Compound; Symmetry; System; Method; Result
HfMoNi6; P-6m2; Co substituting for Ni (site 1 of 2), 1 in 18; DFT-PBEsol; mean density of states in a window of roughly ±0.4 eV centred on EF 0.745 states/eV per atom
YCu4Ga6; P-6m2; Cd substituting for Ga (12-fold site), 1 in 18; HSE12s; mean density of states in a window of roughly ±0.4 eV centred on EF 0.273 states/eV per atom
cubic Cu7P; Fm-3m; neutral antisite copper on the phosphorus sublattice, 32-site supercell; DFT (r2SCAN); mean density of states in a window of roughly ±0.4 eV centred on EF 0.279 states/eV per atom
Ta2W2Se7Te; Pm; -; hybrid DFT (HSE06); mean density of states in a window of roughly ±0.4 eV centred on EF 0.319 states/eV per atom
monoclinic Sc3SiTe2; C2/m; tin incorporated on the silicon sublattice, 1 of 6 replaced; DFT (r2SCAN); mean density of states in a window of roughly ±0.4 eV centred on EF 0.404 states/eV per atom
monoclinic Ta2NbW5; P2/m; hafnium incorporated on the tantalum sublattice (next to 2 Nb, 2 Ta and 4 W), 25% Hf doping; BLYP; mean density of states in a window of roughly ±0.4 eV centred on EF 0.655 states/eV per atom
cubic NiZnAs; F-43m; neutral antisite nickel on the arsenic sublattice, 24-site supercell; hybrid DFT (HSE06); mean density of states in a window of roughly ±0.4 eV centred on EF 0.374 states/eV per atom
hexagonal La3TiAlS7; P63; -; DFT-PBEsol; "mean density of states in a window of roughly ±0.4 eV centred on EF 0.321 states/eV per atom; electron spin polarization in an energy window around EF 47.30 %; maximum atom-resolved spin moment 0.784 μB"
rhombohedral Nb24Al27Co; R-3m; -; DFT (LDA); mean density of states in a window of roughly ±0.4 eV centred on EF 0.587 states/eV per atom
rhombohedral Sc4Ir2PdZn; R-3m; -; hybrid DFT (HSE06); mean density of states in a window of roughly ±0.4 eV centred on EF 0.411 states/eV per atom
monoclinic Sc5CCl8; C2/m; nitrogen incorporated on the chlorine sublattice (site 2 of 4), 1 of 16 replaced; DFT-PBEsol; mean density of states in a window of roughly ±0.4 eV centred on EF 0.360 states/eV per atom
B11 TiAg; -; scandium incorporated on the titanium sublattice, 1 of 16 replaced; hybrid DFT (HSE06); mean density of states in a window of roughly ±0.4 eV centred on EF 0.304 states/eV per atom